DFT results

r2SCAN+rVV10 run on Sn4As2P (I-42m) finished: absorption cross section per unit volume of a small sphere in water from 400 to 700 nm = 12 μm²/μm³, absorption cross section per unit volume of a small sphere in water from 700 to 1350 nm = 4.0 μm²/μm³
DFT-r2SCAN run on SrY2Ir9 (R-3m) finished: absorption cross section per unit volume of a small sphere in water from 400 to 700 nm = 12 μm²/μm³, absorption cross section per unit volume of a small sphere in water from 700 to 1350 nm = 3.4 μm²/μm³
DFT-r2SCAN run on Heusler TbPd2Sn finished: absorption cross section per unit volume of a small sphere in water from 400 to 700 nm = 23 μm²/μm³, absorption cross section per unit volume of a small sphere in water from 700 to 1350 nm = 6.0 μm²/μm³
DFT-r2SCAN run on Ca2PtZn3 (P6_3/mmc) finished: absorption cross section per unit volume of a small sphere in water from 400 to 700 nm = 24 μm²/μm³, absorption cross section per unit volume of a small sphere in water from 700 to 1350 nm = 6.3 μm²/μm³
DFT-r2SCAN run on Ti3Zn (I4/mmm) finished: absorption cross section per unit volume of a small sphere in water from 400 to 700 nm = 13 μm²/μm³, absorption cross section per unit volume of a small sphere in water from 700 to 1350 nm = 4.3 μm²/μm³
DFT-r2SCAN run on Rh6SiB2 (Immm) finished: absorption cross section per unit volume of a small sphere in water from 400 to 700 nm = 12 μm²/μm³, absorption cross section per unit volume of a small sphere in water from 700 to 1350 nm = 4.3 μm²/μm³
DFT-r2SCAN run on YRh2Al10 (Cmcm) finished: absorption cross section per unit volume of a small sphere in water from 400 to 700 nm = 11 μm²/μm³, absorption cross section per unit volume of a small sphere in water from 700 to 1350 nm = 3.6 μm²/μm³
DFT-r2SCAN run on Hf2IrPd (C2/m) finished: absorption cross section per unit volume of a small sphere in water from 400 to 700 nm = 15 μm²/μm³, absorption cross section per unit volume of a small sphere in water from 700 to 1350 nm = 5.8 μm²/μm³
DFT-r2SCAN run on HfTi2Pd (P4mm) finished: absorption cross section per unit volume of a small sphere in water from 400 to 700 nm = 16 μm²/μm³, absorption cross section per unit volume of a small sphere in water from 700 to 1350 nm = 3.8 μm²/μm³
DFT-r2SCAN run on MgRhCuGa (F-43m) finished: absorption cross section per unit volume of a small sphere in water from 400 to 700 nm = 29 μm²/μm³, absorption cross section per unit volume of a small sphere in water from 700 to 1350 nm = 4.5 μm²/μm³
DFT-r2SCAN run on Nb2MnFe3 (P6_3/mmc) finished: absorption cross section per unit volume of a small sphere in water from 400 to 700 nm = 11 μm²/μm³, absorption cross section per unit volume of a small sphere in water from 700 to 1350 nm = 3.3 μm²/μm³
DFT-r2SCAN run on Sc4GaSnN2 (P-6m2) finished: absorption cross section per unit volume of a small sphere in water from 400 to 700 nm = 20 μm²/μm³, absorption cross section per unit volume of a small sphere in water from 700 to 1350 nm = 5.0 μm²/μm³
r2SCAN+rVV10 run on La4SiTeSe2 (P2/m) finished: absorption cross section per unit volume of a small sphere in water from 400 to 700 nm = 16 μm²/μm³, absorption cross section per unit volume of a small sphere in water from 700 to 1350 nm = 15 μm²/μm³
DFT-r2SCAN run on Y3Ga2 (P4/mbm) finished: absorption cross section per unit volume of a small sphere in water from 400 to 700 nm = 26 μm²/μm³, absorption cross section per unit volume of a small sphere in water from 700 to 1350 nm = 5.3 μm²/μm³
DFT-r2SCAN run on NbVSi2As2 (P4mm) finished: absorption cross section per unit volume of a small sphere in water from 400 to 700 nm = 6.6 μm²/μm³, absorption cross section per unit volume of a small sphere in water from 700 to 1350 nm = 3.0 μm²/μm³
DFT-r2SCAN run on Ti6C3O2 (C2/m) finished: absorption cross section per unit volume of a small sphere in water from 400 to 700 nm = 23 μm²/μm³, absorption cross section per unit volume of a small sphere in water from 700 to 1350 nm = 5.4 μm²/μm³